DFT results

## triclinic CdCoP$_2$O$_7$ (space group P1, No. 1)
r²SCAN+U results
P–O nearest-neighbor distance: 1.51 Å
Co–O nearest-neighbor distance: 2.08 Å
Cd–O nearest-neighbor distance: 2.21 Å

## rhombohedral SnV$_6$O$_{12}$ (space group R-3, No. 148)
r²SCAN+U results
bulk resistivity times mean free path along the axis where the product is largest: 111 ×10⁻¹⁶ Ω m²
transport spin polarisation: 100 %

## monoclinic MgCd$_2$I$_6$ (space group C2/m, No. 12)
r²SCAN+rVV10 shifted to the HSE06 gap results
long-wavelength limit of the optical refractive index n$_∞$: 2.16
high-frequency dielectric constant: 4.67
optical constant n at 589 nm: 2.25
long-wavelength refractive-index anisotropy: 0.042
Δn(589 nm): 0.050
Abbe number: 18

## orthorhombic Ti$_4$AsN$_2$ (space group Cmcm, No. 63)
r2SCAN results
ε$_1$ at 633 nm: -4.0
imaginary dielectric function ε$_2$(633 nm): 22

## orthorhombic AgNiPtO$_4$ (space group Imma, No. 74)
r²SCAN+U results
volume: 11.9 Å³/atom

## RbTlZn2Br6 (space group C2/c)
r²SCAN+rVV10 results
centre of gravity of the occupied Zn 3d states with respect to the top of the valence band: -5.70 eV
number of electrons in occupied 4p states per Br atom: 5.6
centre of gravity of the occupied Br 4p states with respect to the top of the valence band: -1.48 eV

## YSc2B6 (space group P6/mmm)
r2SCAN results
ΔH$_f$: -0.78 eV atom⁻¹

## ZrFe4As2 (space group P42/mnm)
r2SCAN results
number of electrons in occupied 4d states per Zr atom: 3.3
Zr 4d-band center vs. E$_F$ (occupied states): -2.81 eV
number of electrons in occupied 3d states per Fe atom: 6.8
Fe 3d-band center vs. E$_F$ (occupied states): -2.78 eV
number of electrons in occupied 4s states per As atom: 1.6
As 4s-band center vs. E$_F$ (occupied states): -12.86 eV

## rhombohedral LaNi$_2$RuGa$_4$ (space group R-3m, No. 166)
r2SCAN results
Ni–Ga nearest-neighbor distance: 2.47 Å
Ru–Ga nearest-neighbor distance: 2.54 Å
La–Ga nearest-neighbor distance: 3.11 Å

## monoclinic Ag$_3$SeF (space group P2$_1$/c, No. 14)
r2SCAN results
DOS effective mass m$_d$* of the conduction band: 0.19 mₑ
effective density of states at the conduction band edge at 300 K: 2.1e+18 cm^-3
spacing of the two lowest CBs: 1.28 eV
effective mass of holes: 1.4 mₑ
m$_h$* (DOS): 3.6 mₑ
valence band effective density of states N$_v$ at 300 K: 1.7e+20 cm^-3

## orthorhombic NiPt (space group Pmmm, No. 47)
r2SCAN results
N_3d(E$_F$) of Ni in states/(eV·Ni atom): 1.27
N_5d(E$_F$) of Pt in states/(eV·Pt atom): 0.75

## cubic CaCuAgIn (space group F-43m, No. 216)
r2SCAN results
bare Drude plasma energy: 6.40 eV
lowest plasmon frequency: 11.25 eV
−ε$_1$/ε$_2$ at 633 nm: 1.5
solar absorptance α$_s$ (opaque): 26 %
T$_{lum}$ (film thickness 10 nm): 37 %
average interband contribution to Im(ε) in the 800–2500 nm range: 26

## dellaite (Ca$_6$Si$_3$O$_{11}$(OH)$_2$)
r2SCAN results
C$_{24}$: -3.3 GPa
C$_{25}$: 10.1 GPa
C$_{26}$: -5.8 GPa
C$_{34}$: 0.6 GPa
C$_{35}$: -3.5 GPa
C$_{36}$: 0.1 GPa

## monoclinic Cs$_2$AuZnO (space group P2$_1$/m, No. 11)
r²SCAN+rVV10 results
N_5d(E$_F$) of Au in states/(eV·Au atom): 0.022
N_3d(E$_F$) of Zn in states/(eV·Zn atom): 0.006
N_2p(E$_F$) of O in states/(eV·O atom): 0.052

## tetragonal YIn$_2$Sn (space group I-4m2, No. 119)
r2SCAN results
bare Drude plasma energy: 5.41 eV
minimum Drude plasma frequency over polarization directions: 5.08 eV
lowest plasmon frequency: 12.69 eV
−ε$_1$/ε$_2$ at 633 nm: 0.14
solar absorptance α$_s$ (opaque): 32 %
T$_{lum}$ (film thickness 10 nm): 10 %

## Ce2PbAt2 (space group P-3m1)
r²SCAN+rVV10 results
magnetic moment: 0.00 μB/atom

## orthorhombic Sr$_7$Ge$_3$N$_2$ (space group Cmmm, No. 65)
r2SCAN results
spectral reflectance R(λ) at 450 nm: 36 %
spectral reflectance R(λ) at 550 nm: 37 %
spectral reflectance R(λ) at 633 nm: 37 %
spectral reflectance R(λ) at 650 nm: 38 %

## BaSrMgSbAs (space group Cmc21)
r²SCAN+rVV10 results
Bader volume averaged over Ba sites: 29.2 Å³
Bader volume averaged over Sr sites: 22.6 Å³
Bader volume averaged over Mg sites: 8.0 Å³
Bader volume averaged over Sb sites: 60.7 Å³
Bader volume averaged over As sites: 45.4 Å³

## triclinic C$_{10}$H$_{16}$Li$_4$N$_2$O$_{10}$ (space group P-1, No. 2)
r²SCAN+rVV10 results
electron effective mass along [001]: 3.5 mₑ

## orthorhombic Hf$_3$PdPt$_2$In$_2$Al (space group Amm2, No. 38)
r2SCAN results
number of electrons in occupied 5s states per In atom: 1.1
In 5s-band center vs. E$_F$ (occupied states): -6.72 eV
number of electrons in occupied 5p states per In atom: 2.5
In 5p-band center vs. E$_F$ (occupied states): -3.39 eV
number of electrons in occupied 3p states per Al atom: 2.3
Al 3p-band center vs. E$_F$ (occupied states): -3.66 eV

## orthorhombic Mn$_3$FeGe$_2$ (space group Ibam, No. 72)
r2SCAN results
plasma energy: 2.82 eV
Fermi velocity v$_F$ (rms): 2.48 ×10⁵ m/s
resistivity–mean free path product (ρλ): 17.3 ×10⁻¹⁶ Ω m²
minimum plasma energy ħω_p: 1.22 eV
ω$_p$,max: 3.39 eV
ρ × λ (best axis): 12.7 ×10⁻¹⁶ Ω m²

## orthorhombic V$_6$Ge$_5$ (space group Ibam, No. 72)
r2SCAN results
magnetic moment: 0.09 μB/atom

## monoclinic SrCa$_2$LaSe$_4$ (space group P2/m, No. 10)
r²SCAN+rVV10 results
colour parameter L*: 39
CIE 1976 a* coordinate: -3
b* value: -11
CIELAB chroma C*: 11

## Ca2Ni6P5 (space group I4/mmm)
r2SCAN results
volume: 13.5 Å³/atom